Within r²SCAN + T-matrix, substitutional S in cubic C [Fd-3m, No. 227] (q = +1, 1 unpaired spin) (remark: not checked against measurements; leaves out scattering by the defect's spin or reorientation) is found to have a lowest phonon scattering resonance frequency (sharp or broad) from phase-shift analysis of 12 THz.

Within HSE06 (partly with r²SCAN force constants) + T-matrix, a Ni interstitial in wurtzite ZnO [P6₃mc, No. 186] (q = +2, 2 unpaired spins) (remark: not checked against measurements; the defect's scattering is probably a little low; a charged defect's resonance can depend on the cell's size; leaves out scattering by the defect's spin or reorientation) is found to have a lowest phonon scattering resonance frequency (sharp or broad) from phase-shift analysis of 2.3 THz.

A Mo-on-Al substitution in corundum (Al₂O₃) (neutral defect with 3 unpaired electrons) was studied in PBEsol (partly with r²SCAN force constants) + T-matrix (remark: not checked against measurements; leaves out scattering by the defect's spin or reorientation), where its lowest phonon scattering resonance frequency (sharp or broad) from phase-shift analysis equals 5.4 THz.

Within r²SCAN + T-matrix, a Cr-on-Ge substitution in zincblende Ge₀.₅Si₀.₅ [F-43m, No. 216] (modeled as ordered, net defect charge -1 e, N↑ − N↓ = 3) (remark: not checked against measurements; leaves out scattering by the defect's spin or reorientation; rough, as its electronic state depends on the k-points; the real, disordered material conducts heat much less well) is found to have a lowest phonon scattering resonance frequency (sharp or broad) from phase-shift analysis of 1.1 THz.